According to r2SCAN+rVV10 with HSE06 band edges, Al on the Sb site in aluminium antimonide (remark: further charges may be stable) has a (0/−1) thermodynamic transition level above the valence band edge of 0.49 eV, a (0/−1) thermodynamic transition level below the conduction band edge of 1.27 eV, a (−1/−2) thermodynamic transition level above the valence band edge of 0.98 eV and a (−1/−2) thermodynamic transition level below the conduction band edge of 0.78 eV.
According to r2SCAN, Sr<sub>3</sub>Ru<sub>4</sub>Ga<sub>4</sub>(211) surface (#217) (terminated by Ga over 2 Ga) has a work function Φ of 3.59 eV.
According to r2SCAN with HSE06 band edges, a Sn vacancy in LN-type zinc tin trioxide has an unpaired-electron count n<sub>unp</sub> at a net charge of +2 of 0.00, an unpaired-electron count n<sub>unp</sub> at a net charge of +1 of 1, an unpaired-electron count n<sub>unp</sub> at a net charge of 0 of 2, an unpaired-electron count n<sub>unp</sub> at a net charge of -3 of 1 and an unpaired-electron count n<sub>unp</sub> at a net charge of -4 of 0.00.
At the HSE06 level, a (10-10) slab of Rb<sub>2</sub>Mo<sub>3</sub>O<sub>9</sub>(SeO<sub>3</sub>) (#173) (terminated by O (out of MoO<sub>4</sub>) over a half-occupied layer of Se, O, MoO<sub>3</sub> (out of MoO<sub>4</sub>) and MoO<sub>2</sub>, from the bulk band edges) shows an electron affinity (EA) of 4.18 eV.